First-principles data

Cr<sub>3</sub>Ge (space group Pm-3n), -2% (001) biaxial strain; DFT-PBEsol; DOS within ~0.2 eV of E<sub>F</sub>: 0.723 states/eV per atom; E(ε) − E(0): 16.27 meV per atom; mean in-plane stress σ<sub>∥</sub> (positive = tensile): -11.70 GPa